Computed values

Crystal & Space group & Case & Method & Remark & Result \\
\hline
borosilicate glass with four B to 15 Si (modelled as Si30B8O72) & - & reaction B-O + H2 → B-H + H-O of one molecule with one B-O bond, at one 1.38 Å bond picked for a low product, with the attacked B bonded to 3 O, and the leaving O to 2 B at an angle of 130° to the bond & r2SCAN+rVV10 & not checked against measurements; the glass is a bond-switching model & energy of the pre-reaction complex relative to the gas-phase molecule and the bare glass -0.10 eV \\
the reaction Cu(hfac)2* → Cu(hfac)* + hfac* on Al/Cu-terminated η2-CuAl(001) (axes b < c < a) & - & hfac: hexafluoroacetylacetonate & optB88-vdW//rev-vdW-DF2 & the same calculation in rev-vdW-DF2 missed its lab check; it probably has a faster way to split; an earlier saddle may be higher & E_TS − E_IS, with the adsorbed reactant as initial state 0.20 eV; transition-state energy relative to the gas-phase reactant -5.53 eV \\
rhombohedral Bi2Te3 & - & substitutional zirconium impurity at the bismuth site (ZrBi), with the pure elements as reservoirs & HSE06 & a hybrid suits this metal reservoir poorly; not checked against measurements & midgap formation energy -2.10 eV; most stable charge state with the Fermi level at midgap 1 e; formation energy (charge +1, Fermi level at VBM) -2.53 eV \\
diamond cubic Si & Fd-3m & interstitial Ca, charge 0, spin 1, about C3v symmetry, nucleus: Si with 4 Si at 2.35 to 2.36 Å, 5.97 Å from the atom with the most spin, mean of 6 alike & DD-PBE0 on HSE06 geometries & probably depends on the cell's size & N↑ − N↓ in the atom's Voronoi cell 0.009 electrons \\
the reaction Si2Cl6* → SiCl2SiCl3* + Cl* on Si-terminated CoSi2(111) precovered with 1.8 PF3 per nm² & - & 1.12 nm² cell & harmonic transition-state theory on r2SCAN+rVV10//rev-vdW-DF2 & the same calculation in rev-vdW-DF2 missed its lab check on clean surfaces' barriers; may be too fast, as any rise to the separated fragments isn't counted & log10 k_fwd (s⁻¹) at 200 °C -0.1; log10 k_fwd (s⁻¹) at 300 °C 2.1; log10 k_fwd (s⁻¹) at 400 °C 3.7; log10(reaction probability per collision from the gas) at 300 °C, site blocking by the layer ignored -9.7 \\
amorphous SiO2 with 4.1 F per nm² & - & N atom (bonded to 3 C; one of 2 alike) of intact adsorbed 1,3-dimethylimidazol-2-ylidene, coverage 0.69 per nm² & r2SCAN on r2SCAN+rVV10 geometries & one small patch, and a learned potential made the glass; the surface is metastable, as it has a lower form & ground-state q_Bader(N) -1.32 e; final-state partial charge on N from Bader analysis, including the charge of the core hole -1.21 e; number of electrons gained by the adsorbate on core-hole formation from Bader analysis, which overestimates the charge transfer 0.14 \\
a-In2O3 & - & O atom (bonded to 4 In; 3.19 Å from the defect) at an O vacancy holding one H (charge +1; as H on metal; the missing O was bonded to 4 In; nearest metals In at 2.0 Å, In at 2.1 Å, In at 2.2 Å, In at 2.9 Å and In at 3.5 Å) & r2SCAN & not checked against measurements; a learned potential made the glass; without the cell's charged background, about 0.2 eV higher per unit of positive charge; with the core hole its sign may differ & O 1s BE shift (initial state only) vs. mean O BE of the defect-free film -0.16 eV; initial-state O 1s core-level binding energy shift relative to the same atom in the defect-free structure -0.02 eV \\
amorphous mixed oxide of indium, gallium and zinc in the atomic proportions 4:1:1 & - & O atom (bonded to 2 In and 1 Ga; 3.93 Å from the defect) at an O vacancy (charge 0; the missing O was bonded to 2 In and 1 Ga; nearest metals In at 1.3 Å, In at 1.9 Å, Ga at 2.6 Å, Zn at 3.1 Å and In at 3.9 Å) & LAK on r2SCAN geometries & such values missed their lab check; a learned potential made the glass; the sign means little, as η is near 1 & ¹⁷O quadrupole coupling constant (C_Q) 2.94 MHz \\
bare (-111)-oriented monoclinic ZrO2 surface & - & ordered monolayer of the amine C10H6F17N (R-NH2 → RNH2*, R = 1H,1H,2H,2H-perfluorodecyl), 2.25 molecules per nm², 1 per cell & BEEF-vdW on rev-vdW-DF2 geometries & not checked against measurements & energy change per molecule on reaction of the gas with the uncoated surface (negative if energy is released) -1.77 eV \\
interstitial N in the Si4O5N2/Si(001) interface region & - & 1.5 Å into the Si from interface 2, bonded to 3 Si at charge +1, bonded to 2 Si at charge -1 & r2SCAN & one site in one model; includes a wider rearrangement of the stack; its rebonding leaves an atom further out short of a bond; the same calculation in HSE06 missed its lab check & thermodynamic transition level ε(0/-1) relative to the Si valence band maximum 0.57 eV \\
clean Cu(111) & - & reaction SiHMe3 → SiMe3* + H* (dissociative adsorption), 0.88 nm² cell & r2SCAN+rVV10 & - & Bader atomic charge Q(Cu) of the reacting atom in the transition-state structure -0.01 e; Bader atomic charge Q(Si) of the reacting atom in the transition-state structure 2.60 e; Bader atomic charge Q(H) of the reacting atom in the transition-state structure -0.45 e \\
the reaction Ru(CH2CHCHCH2)(CO)3* → Ru(CO)3* + CH2CHCHCH2* on Ru(0001) & - & - & harmonic transition-state theory on RPBE//rev-vdW-DF2 & a ligand is bound by another atom than usual & log10 k_fwd (s⁻¹) at 200 °C 10.1; log10 k_fwd (s⁻¹) at 300 °C 10.6; log10 k_fwd (s⁻¹) at 400 °C 11.0; 300 °C reverse rate constant per site at unit coverages, log10(k/s⁻¹) 8.5 \\
rupture of the Si–N linkage upon HF2⁻ attack on SiF3–N(SiH3)2 (a molecular model of silicon nitride) in aqueous media & - & no further explicit waters, etchant at 1 mol/L, associative path & r2SCAN-D4/SMD//B3LYP-D4 & this method missed its lab check; with so few waters the barrier may be far off; ωB97M-V's Si-N barriers are far below those from measured etch rates & Gibbs free energy of activation ΔG‡ at 25 °C for the greatest climb from the reactants or any previously reached minimum 43.6 kJ mol⁻¹; lg(k/s⁻¹) per bond from Eyring theory at 25 °C and c(etchant) = 1 mol/L 5.2 \\
InAl3P4 & P-43m & substitutional tin impurity at the aluminum site (SnAl), an ordered alloy, with the pure elements as reservoirs & r2SCAN with HSE06 band edges & not checked against measurements & midgap formation energy 1.46 eV; most stable charge state with the Fermi level at midgap 1 e \\
wurtzite GaN with 16.7% Ca and 16.7% Zr on the cation sublattice & - & (0001) film at +2% biaxial strain, one quasi-random Ga32Ca8Zr8N48 cell, uniform polarization reversal through the layered hexagonal structure & LDA & the same calculation in r2SCAN+rVV10 missed its lab check; real films switch at far lower fields & E_c,int from the path's maximum slope, forward direction 20.3 MV/cm; E_c (intrinsic, max. path slope, backward) 20.5 MV/cm \\
AlN & - & magnesium–magnesium complex (MgAl–MgAl), in its lowest form at each charge & DD-r2SCAN & not checked against measurements & lowest principal elastic dipole moment at charge +1 and E_F = E_v (positive sign: defect expands the lattice) 11.3 eV; P_2 (principal elastic dipole components ordered P_1 ≤ P_2 ≤ P_3, positive = expansive), q = +1, E_F = E_VBM 15.2 eV; largest eigenvalue of the defect force-dipole tensor at charge +1, with the Fermi level at the valence band edge (positive when the defect expands the lattice) 19.9 eV \\
non-crystalline Ga-Zn oxide of metal composition Ga:Zn = 1:2 & - & O atom (neighbours Zn at 1.90 Å (which has 4 O), Zn at 1.96 Å (4 O), Zn at 1.96 Å (4 O); 5.65 Å from the defect) at an O vacancy holding one H (charge 0; as H on metal; the missing O was bonded to 2 Ga and 1 Zn; nearest metals Zn at 1.6 Å, Ga at 2.0 Å, Ga at 2.6 Å, Ga at 3.2 Å and Zn at 3.2 Å) & r2SCAN & not checked against measurements; a learned potential made the glass; it may ionize in a larger cell; this form is never the stable one in HSE06 & Fermi contact coupling A_iso of ¹⁷O -48.6 MHz; principal ¹⁷O hyperfine coupling constant of smallest magnitude -38.6 MHz; intermediate-magnitude principal value of the ¹⁷O hyperfine tensor -38.7 MHz; ¹⁷O hyperfine principal value (largest in magnitude) -68.4 MHz \\
N adsorbed on the Ir(111) surface with 1.9 preadsorbed EtCp ligands per nm² & - & 1.61 nm² cell & optB88-vdW//rev-vdW-DF2 & the same calculation in rev-vdW-DF2 missed its lab check on clean surfaces; the clean surface's cell may differ in width & change in adsorption energy relative to the clean surface (positive = weaker binding) 0.10 eV \\
4H-SiC & P63mc & O on C's site next to Ti on Si's site, 4H polytype, charge +1, spin 1/2, on the hexagonal site of C and the quasi-cubic site of Si, about Cs symmetry, nucleus: Ti with 3 C at 2.00 to 2.14 Å and 1 O at 2.13 Å, part of the defect and with the most spin & PBEsol on HSE06 geometries & - & N↑ − N↓ in the atom's Voronoi cell 0.695 electrons \\
the gas-phase dissociative ionization e⁻ + Zr(OMe)4(OMe2) → Zr(OMe)3(OMe2) + OCH3⁺ (rearranged) + 2 e⁻ & - & - & PBE0-D3(BJ)//ωB97X-D3(BJ) & not checked against measurements & minimum energy thermochemically required for the reaction at 0 K 11.98 eV \\
amorphous mixed oxide of indium, gallium and zinc in the atomic proportions 5:1:6 & - & In atom (bonded to 4 O; to 5 O without the defect; 2.48 Å from the defect) at an O vacancy holding two H (charge 0; as one H on metal and a hydroxyl; the missing O was bonded to 2 In and 1 Ga; nearest metals Ga at 1.9 Å, In at 2.3 Å, In at 2.5 Å, Zn at 3.2 Å and Zn at 3.8 Å) & r2SCAN & not checked against measurements; a learned potential made the glass; it may ionize in a larger cell; with the core hole its sign may differ & In 1s BE shift (initial state only) vs. mean In BE of the defect-free film 0.84 eV; initial-state In 1s core-level binding energy shift relative to the same atom in the defect-free structure 0.51 eV \\
MgO & - & boron–boron complex (BMg–BMg), charge 0, atom: O with 1 B at 1.49 Å and 4 Mg at 1.98 to 2.29 Å, 1.5 Å from the defect & PBEsol ΔSCF on r2SCAN geometries & such values missed their lab check & O 1s BE shift vs. pristine crystal 0.64 eV \\
amorphous mixed oxide of indium, gallium and zinc in the atomic proportions 3:2:1 & - & O atom (of a hydroxyl; neighbours Ga at 1.88 Å (which has 4 O), Zn at 2.07 Å (5 O); H at 0.969 Å; 0.97 Å from the defect) at interstitial H (charge +1; as a hydroxyl; nearest metals Ga at 2.4 Å, Zn at 2.5 Å, Ga at 2.8 Å, Zn at 2.9 Å and Ga at 3.1 Å), 1 eV broadening, energy scale calibrated to ZnO's measured peak & r2SCAN with a full core hole & such values missed their lab check; a learned potential made the glass & onset energy of the oxygen K-edge NEXAFS spectrum at the 0.25 Mb level 533.84 eV; O K-edge absorption centroid position in the 528–548 eV window 539.23 eV; energy of the 1st of 2 peaks in the oxygen K-edge X-ray absorption spectrum 536.1 eV; energy position of oxygen K-edge XANES peak 2 of 2 539.6 eV \\
amorphous Ga-Zn oxide (Ga:Zn = 5:1) & - & O atom (bonded to 2 Ga and 1 Zn; 3.90 Å from the defect) at interstitial H (charge -1; as a hydroxyl; nearest metals Zn at 2.5 Å, Ga at 2.5 Å, Ga at 2.5 Å, Ga at 2.6 Å and Ga at 2.8 Å) & HSE06 on r2SCAN geometries & such values missed their lab check; a learned potential made the glass; metals trap two of the electrons; includes a lasting rearrangement of the glass & ¹⁷O quadrupole coupling constant (C_Q) 5.50 MHz \\